Within r²SCAN+rVV10, a neutral Ru-on-Ti antisite in RuTiK2O6 [Fm-3m, No. 225] (supercell size: 40 atoms) is found to have a density of states within about 0.4 eV of the Fermi level of 0.478 states/eV per atom.

PdNiCo3Fe5 [Cm, No. 8] was studied in MACE-MPA-0 (machine-learned potential), where its elastic Debye temperature equals 399.2 K.

As incorporated on the Te sublattice in stannite-type ZnCu2SiTe4 (1 out of 16) was studied in AM05 (remark: doubtful: it includes the strain energy of another functional's geometry), where its substitution energy equals 0.36 eV.

Al incorporated on the B sublattice in Pd2B [Pnnm, No. 58] (1 out of 8) was studied in r²SCAN+SOC (remark: doubtful: it includes the strain energy of another functional's geometry), where its substitution energy equals -0.07 eV.

A neutral Zn monovacancy (next to 2 S and 2 Se) in Zn3Cd3S4Se2 [P-4m2, No. 115] (24-site supercell, all Δμ = 0 relative to the elemental phases) was studied in r²SCAN+D3(BJ)-ATM, where its formation energy equals 4.21 eV.

Within TM, a neutral Se monovacancy (next to 3 Mo) in ReMo3S4Se4 [Pmm2, No. 25] (24-site supercell, all Δμ = 0 relative to the elemental phases) (remark: doubtful: it includes the strain energy of another functional's geometry) is found to have a formation energy of 3.08 eV.

Hf incorporated on the Zr sublattice (next to 2 In and 10 Zr) in InZr5 [P-62m, No. 189] (1 out of 30) was studied in GGA-PBEsol, where its density of states within about 0.4 eV of the Fermi level equals 1.028 states/eV per atom.

The (100) surface of La5IrGa2 [Pbam] (15.8 Å film) was studied in GGA-PBEsol, where its calculated band gap equals 0.00 eV.